In the lab, unstrained SrTa2O6 (phase not stated) shows a static permittivity of 110. When SrTa2O6 (C2/m) (+1.2% shear strain between [100] and [010]) is calculated with DFT (r2SCAN), the static dielectric constant is 12.
We ran DFT (PBEsol) on orthorhombic Al2In2AsBi3 (Pmm2) and found that its bulk modulus is 43 GPa.
When trigonal GaCdInF6 (P312) (under biaxial strain of +3.6% in the (0001) plane) is calculated with DFT (r2SCAN), the computed band gap is 2.7 eV.
When rock-salt MgS (Fm-3m) is calculated with DFT (r2SCAN), the highest zone-centre vibration of the computed cell is 239.2 cm⁻¹.
We ran DFT (PBEsol) on alpha-titanium (uniaxial [1-100] strain of -0.8%) and found that its mean transverse strain is 0.245 %.
When monoclinic GaAlY4N6 (C2/m) is calculated with TASK, the mean electron effective mass is 0.36 electron masses.
When cubic beryllia (F-43m) (under biaxial strain of +1% in the (110) plane) is calculated with DFT (PBEsol), the energy relative to the unstrained cell is 1.817 meV/atom and the mean in-plane stress, positive in tension is 5.068 GPa.
We ran DFT (PBEsol) on ZnGeN2 (I-42d) and found that its mean electron effective mass is 0.17 electron masses.
We ran DFT (r2SCAN) on Ti2PdAu3 (P4mm) and found that its volume is 16 Å³ per atom.
When tetragonal ZnLaN (P4_2/mmc) (lattice fixed to that of LaNiN) is calculated with optB88-vdW, the density of states within about 0.2 eV of the Fermi level is 0.711 states/eV per atom.
We ran DFT (PBEsol) on rhombohedral InBNAs (R3m) (remark: without LO-TO splitting) and found that its highest zone-center phonon frequency is 944 cm⁻¹.
When triclinic AgCuB2Se4 (P-1) is calculated with DFT (r2SCAN), the density of states within about 0.4 eV of the Fermi level is 0.185 states/eV per atom and the highest zone-centre vibration of the computed cell is 1016 cm⁻¹.